DFT results

| Compound | Symmetry | Functional | Remark | Formation energy [eV/atom] |
|---|---|---|---|---|
| monoclinic K₂AcBiTe₄ | P2/m | SCAN | - | -1.14 |
| orthorhombic Ag₅AuCu₁₀ | Immm | r2SCAN | - | 0.09 |
| monoclinic Ba₂BiSb₃O₈ | Cm | PBEsol+D3 | doubtful: it includes the strain energy of another functional's geometry | -1.85 |
| tetragonal Ag₆SiSO₈ | I4₁/amd | PBEsol | - | -0.97 |